First-principles data

delafossite InCuO2 (R-3m, No. 166), +3.6% shear strain between [11-20] and [1-100]
functional: HSE
theoretical Eg^dir: 2.626 eV
elastic strain energy: 3.152 meV per atom
τ: 2.044 GPa